theta-NTa [P-6m2] / AM05+SOC / density of states within about 0.2 eV of the Fermi level 0.027 states/eV per atom
tetragonal AgZr2 [I4/mmm], (001) biaxial strain, ε = +1.5% / DFT-r2SCAN / density of states within about 0.2 eV of the Fermi level 0.511 states/eV per atom / mean Fermi velocity 4.187 10⁵ m/s / Drude plasma energy (mean over directions) 3.554 eV / Drude plasma energy (in the basal plane) 3.532 eV / Drude plasma energy (along c) 3.598 eV / resistivity times mean free path, ρλ (mean over directions) 19.78 10⁻¹⁶ Ω m²
WSiC2 [R3m] / LAK / density of states within about 0.2 eV of the Fermi level 0.376 states/eV per atom / mean Fermi velocity 3.526 10⁵ m/s
cubic Al3Sc [Pm-3m], using the RhAl3 cell parameters / revPBE / density of states within about 0.2 eV of the Fermi level 0.257 states/eV per atom